Relaxed structures from a DFT study of TiCl4 adsorbed on Si/Ti-terminated Ti5Si3(0001)

They can include metastable forms and reference structures, such as a clean host or a free molecule. Learned potentials proposed many of the starting structures, and made any amorphous part.

A slab (Cl4Si36Ti55, net moment 1.4 μB), relaxed in rev-vdW-DF2 with the first 48 atoms held:
95
Lattice="12.894 0 0 -6.447 11.1665 0 0 0 25" pbc="T T F"
Si 6.447 0.807 6
Si 2.525 1.458 6
Si 10.369 1.458 6
Ti 0 1.858 6
Ti 4.838 2.793 6
Ti 8.056 2.793 6
Si 0 4.529 6
Si 3.922 5.18 6
Si 8.972 5.18 6
Ti 6.447 5.58 6
Ti -1.609 6.515 6
Ti 1.609 6.515 6
Si 6.447 8.251 6
Si -2.525 8.902 6
Si 2.525 8.902 6
Ti 0 9.303 6
Ti -4.838 10.237 6
Ti 4.838 10.237 6
Ti 4.298 0 7.276
Ti 8.596 0 7.276
Ti -2.149 3.722 7.276
Ti 2.149 3.722 7.276
Ti -4.298 7.444 7.276
Ti 4.298 7.444 7.276
Ti 1.609 0.929 8.552
Ti 11.285 0.929 8.552
Ti 6.447 1.864 8.552
Si 3.922 2.264 8.552
Si 8.972 2.264 8.552
Si 0 2.915 8.552
Ti 4.838 4.651 8.552
Ti 8.056 4.651 8.552
Ti 0 5.586 8.552
Si -2.525 5.987 8.552
Si 2.525 5.987 8.552
Si 6.447 6.637 8.552
Ti -1.609 8.373 8.552
Ti 1.609 8.373 8.552
Ti 6.447 9.308 8.552
Si -3.922 9.709 8.552
Si 3.922 9.709 8.552
Si 0 10.36 8.552
Ti 4.298 0 9.829
Ti 8.596 0 9.829
Ti -2.149 3.722 9.829
Ti 2.149 3.722 9.829
Ti -4.298 7.444 9.829
Ti 4.298 7.444 9.829
Ti -1.581 6.532 11.041
Ti 1.581 6.532 11.041
Ti 0 9.27 11.041
Si 6.447 0.759 11.12
Si 2.544 1.469 11.07
Si 10.349 1.47 11.07
Ti 0 1.818 11.056
Ti 4.866 2.809 11.091
Ti 8.028 2.809 11.09
Si 3.88 5.204 11.12
Si 9.013 5.204 11.12
Ti 6.447 5.548 11.091
Si 6.447 8.229 11.069
Ti -4.874 10.258 11.055
Ti 4.872 10.258 11.056
Si 0 4.493 11.158
Si -2.557 8.921 11.158
Si 2.556 8.92 11.158
Ti 4.263 0.04 12.527
Ti 8.631 0.037 12.527
Ti 2.164 3.672 12.527
Ti 10.73 3.673 12.527
Ti 4.349 7.456 12.527
Ti 8.544 7.455 12.528
Ti 1.627 0.94 13.461
Ti 11.266 0.94 13.46
Ti 6.447 1.855 13.49
Ti 4.83 4.656 13.49
Ti 8.063 4.655 13.489
Si -2.539 5.978 13.545
Si 2.539 5.978 13.544
Ti 6.447 9.288 13.46
Si 0 10.376 13.546
Si 0 2.865 13.618
Ti 0 5.625 13.635
Ti -1.576 8.354 13.633
Ti 1.576 8.354 13.635
Si -3.966 9.734 13.615
Si 3.966 9.735 13.618
Si 3.964 2.289 13.726
Si 8.93 2.289 13.724
Si 6.447 6.588 13.726
Cl 0.005 5.137 16.026
Cl -2.004 8.598 16.023
Cl 2.003 8.592 16.026
Ti -0.002 7.447 16.128
Cl -0.005 7.448 18.388

A slab (Cl4Si36Ti55, net moment 1.9 μB), relaxed in rev-vdW-DF2 with the first 48 atoms held:
95
Lattice="12.894 0 0 -6.447 11.1665 0 0 0 25" pbc="T T F"
Si 6.447 0.807 6
Si 2.525 1.458 6
Si 10.369 1.458 6
Ti 0 1.858 6
Ti 4.838 2.793 6
Ti 8.056 2.793 6
Si 0 4.529 6
Si 3.922 5.18 6
Si 8.972 5.18 6
Ti 6.447 5.58 6
Ti -1.609 6.515 6
Ti 1.609 6.515 6
Si 6.447 8.251 6
Si -2.525 8.902 6
Si 2.525 8.902 6
Ti 0 9.303 6
Ti -4.838 10.237 6
Ti 4.838 10.237 6
Ti 4.298 0 7.276
Ti 8.596 0 7.276
Ti -2.149 3.722 7.276
Ti 2.149 3.722 7.276
Ti -4.298 7.444 7.276
Ti 4.298 7.444 7.276
Ti 1.609 0.929 8.552
Ti 11.285 0.929 8.552
Ti 6.447 1.864 8.552
Si 3.922 2.264 8.552
Si 8.972 2.264 8.552
Si 0 2.915 8.552
Ti 4.838 4.651 8.552
Ti 8.056 4.651 8.552
Ti 0 5.586 8.552
Si -2.525 5.987 8.552
Si 2.525 5.987 8.552
Si 6.447 6.637 8.552
Ti -1.609 8.373 8.552
Ti 1.609 8.373 8.552
Ti 6.447 9.308 8.552
Si -3.922 9.709 8.552
Si 3.922 9.709 8.552
Si 0 10.36 8.552
Ti 4.298 0 9.829
Ti 8.596 0 9.829
Ti -2.149 3.722 9.829
Ti 2.149 3.722 9.829
Ti -4.298 7.444 9.829
Ti 4.298 7.444 9.829
Si 6.453 0.765 11.146
Si 2.558 1.484 11.148
Si 10.329 1.48 11.096
Ti -0.008 1.819 11.068
Ti 4.877 2.809 11.069
Ti 8.025 2.82 11.066
Si 0.001 4.485 11.094
Si 3.9 5.197 11.086
Si 9.01 5.204 11.095
Ti 6.453 5.56 11.075
Ti -1.57 6.53 11.068
Ti 1.588 6.52 11.073
Si 6.443 8.225 11.085
Si -2.566 8.919 11.149
Si 2.549 8.912 11.085
Ti -0.008 9.261 11.07
Ti -4.872 10.265 11.065
Ti 4.852 10.254 11.073
Ti 4.299 0.001 12.483
Ti -2.147 3.723 12.529
Ti 2.153 3.746 12.527
Ti 4.299 7.445 12.536
Ti 8.569 7.436 12.527
Ti 2.166 11.148 12.527
Ti 11.291 0.929 13.464
Ti 8.056 4.648 13.465
Ti 4.841 4.658 13.46
Ti -0.003 5.59 13.463
Ti 1.61 8.366 13.457
Ti 6.439 9.315 13.457
Si 3.958 2.289 13.57
Si 8.963 2.272 13.624
Si -0.001 2.902 13.629
Si -2.513 5.992 13.627
Si -3.961 9.727 13.564
Si 0.002 10.317 13.574
Ti 1.649 0.961 13.663
Ti 6.457 1.814 13.659
Si 2.5 6.008 13.67
Si 6.441 6.604 13.675
Ti -1.662 8.393 13.663
Si 3.952 9.72 13.673
Ti 4.304 0.004 15.545
Cl 2.076 0.977 15.975
Cl 6.265 1.444 15.972
Cl -1.905 8.752 15.974
Cl 4.311 0.008 17.845

A slab (Cl4Si36Ti55, net moment 1.9 μB), relaxed in rev-vdW-DF2 with the first 48 atoms held:
95
Lattice="12.894 0 0 -6.447 11.1665 0 0 0 25" pbc="T T F"
Si 6.447 0.807 6
Si 2.525 1.458 6
Si 10.369 1.458 6
Ti 0 1.858 6
Ti 4.838 2.793 6
Ti 8.056 2.793 6
Si 0 4.529 6
Si 3.922 5.18 6
Si 8.972 5.18 6
Ti 6.447 5.58 6
Ti -1.609 6.515 6
Ti 1.609 6.515 6
Si 6.447 8.251 6
Si -2.525 8.902 6
Si 2.525 8.902 6
Ti 0 9.303 6
Ti -4.838 10.237 6
Ti 4.838 10.237 6
Ti 4.298 0 7.276
Ti 8.596 0 7.276
Ti -2.149 3.722 7.276
Ti 2.149 3.722 7.276
Ti -4.298 7.444 7.276
Ti 4.298 7.444 7.276
Ti 1.609 0.929 8.552
Ti 11.285 0.929 8.552
Ti 6.447 1.864 8.552
Si 3.922 2.264 8.552
Si 8.972 2.264 8.552
Si 0 2.915 8.552
Ti 4.838 4.651 8.552
Ti 8.056 4.651 8.552
Ti 0 5.586 8.552
Si -2.525 5.987 8.552
Si 2.525 5.987 8.552
Si 6.447 6.637 8.552
Ti -1.609 8.373 8.552
Ti 1.609 8.373 8.552
Ti 6.447 9.308 8.552
Si -3.922 9.709 8.552
Si 3.922 9.709 8.552
Si 0 10.36 8.552
Ti 4.298 0 9.829
Ti 8.596 0 9.829
Ti -2.149 3.722 9.829
Ti 2.149 3.722 9.829
Ti -4.298 7.444 9.829
Ti 4.298 7.444 9.829
Ti 7.994 2.829 11.046
Si 6.434 0.771 11.135
Si 2.558 1.475 11.098
Ti 0.002 1.817 11.077
Ti 4.852 2.81 11.06
Si 0.009 4.489 11.086
Si 3.891 5.198 11.083
Si 8.996 5.209 11.135
Ti 6.44 5.559 11.06
Ti -1.569 6.53 11.064
Ti 1.584 6.53 11.074
Si 6.449 8.214 11.098
Si -2.545 8.914 11.077
Si 2.564 8.914 11.087
Ti 0.007 9.261 11.064
Ti -4.855 10.248 11.072
Ti 4.874 10.257 11.077
Si 10.323 1.485 11.196
Ti 2.157 3.724 12.535
Ti -2.116 3.774 12.514
Ti 4.3 7.436 12.535
Ti -4.279 7.466 12.529
Ti -2.159 11.139 12.528
Ti 2.121 11.112 12.514
Si 8.914 2.298 13.419
Ti 4.861 4.638 13.435
Ti 1.581 0.919 13.459
Ti 0.011 5.567 13.469
Ti -1.642 8.392 13.466
Ti 1.631 8.373 13.469
Ti 6.441 9.338 13.459
Si 3.938 2.262 13.62
Si 0.005 2.89 13.636
Si -2.461 6.037 13.639
Si 6.458 6.624 13.62
Si 3.947 9.718 13.636
Si -0.012 10.28 13.638
Ti 11.162 1 13.748
Ti 6.445 1.787 13.666
Ti 8.122 4.692 13.666
Si 2.505 5.998 13.669
Si -3.963 9.732 13.686
Cl 6.559 1.548 16.041
Ti 8.746 2.395 15.969
Cl 8.386 4.714 16.042
Cl 10.83 1.191 16.114
Cl 8.775 2.377 18.245

A slab (Cl4Si36Ti55, net moment 2.2 μB), relaxed in rev-vdW-DF2 with the first 48 atoms held:
95
Lattice="12.894 0 0 -6.447 11.1665 0 0 0 25" pbc="T T F"
Si 6.447 0.807 6
Si 2.525 1.458 6
Si 10.369 1.458 6
Ti 0 1.858 6
Ti 4.838 2.793 6
Ti 8.056 2.793 6
Si 0 4.529 6
Si 3.922 5.18 6
Si 8.972 5.18 6
Ti 6.447 5.58 6
Ti -1.609 6.515 6
Ti 1.609 6.515 6
Si 6.447 8.251 6
Si -2.525 8.902 6
Si 2.525 8.902 6
Ti 0 9.303 6
Ti -4.838 10.237 6
Ti 4.838 10.237 6
Ti 4.298 0 7.276
Ti 8.596 0 7.276
Ti -2.149 3.722 7.276
Ti 2.149 3.722 7.276
Ti -4.298 7.444 7.276
Ti 4.298 7.444 7.276
Ti 1.609 0.929 8.552
Ti 11.285 0.929 8.552
Ti 6.447 1.864 8.552
Si 3.922 2.264 8.552
Si 8.972 2.264 8.552
Si 0 2.915 8.552
Ti 4.838 4.651 8.552
Ti 8.056 4.651 8.552
Ti 0 5.586 8.552
Si -2.525 5.987 8.552
Si 2.525 5.987 8.552
Si 6.447 6.637 8.552
Ti -1.609 8.373 8.552
Ti 1.609 8.373 8.552
Ti 6.447 9.308 8.552
Si -3.922 9.709 8.552
Si 3.922 9.709 8.552
Si 0 10.36 8.552
Ti 4.298 0 9.829
Ti 8.596 0 9.829
Ti -2.149 3.722 9.829
Ti 2.149 3.722 9.829
Ti -4.298 7.444 9.829
Ti 4.298 7.444 9.829
Ti 0.007 1.827 11.023
Ti 4.887 2.807 11.035
Si 3.922 5.18 11.04
Ti 6.459 5.53 11.035
Ti 4.868 10.246 11.023
Si 6.442 0.764 11.099
Si 2.562 1.482 11.147
Ti 8.032 2.807 11.091
Si 0.003 4.471 11.133
Si 9.006 5.205 11.099
Ti -1.566 6.523 11.081
Ti 1.593 6.525 11.092
Si 6.444 8.207 11.147
Si -2.539 8.91 11.078
Si 2.576 8.928 11.133
Ti 0.015 9.261 11.081
Ti -4.876 10.26 11.149
Si 10.35 1.469 11.166
Ti 8.564 0.029 12.534
Ti 10.704 3.736 12.534
Ti 2.223 3.797 12.502
Ti 4.271 7.343 12.502
Ti -4.265 7.505 12.541
Ti -2.185 11.108 12.541
Ti 4.866 4.635 13.425
Ti 6.474 1.817 13.487
Si 0.012 2.98 13.476
Ti 8.11 4.651 13.487
Ti 0.003 5.603 13.49
Ti -1.643 8.393 13.493
Ti 1.596 8.362 13.49
Si 3.872 9.665 13.476
Ti 1.665 1.049 13.641
Si 4.006 2.281 13.571
Si 6.474 6.556 13.571
Ti 6.371 9.2 13.641
Ti 11.438 0.84 13.673
Si 8.964 2.269 13.689
Si -2.495 6.018 13.672
Si -0.012 10.318 13.672
Si 2.485 6.01 13.762
Si -4.035 9.774 13.81
Ti -5.517 10.629 15.934
Cl 11.644 0.721 16.048
Cl 1.879 1.618 15.986
Cl 5.985 8.73 15.986
Cl -3.93 9.713 17.241
